Simulation summary

Within HISS, the neutral Vac_Pt defect in Y2Pt2In3 (C2/m, monoclinic) (simulation box of 28 atoms) is found to have a density of states within about 0.4 eV of the Fermi level of 0.490 states/eV per atom.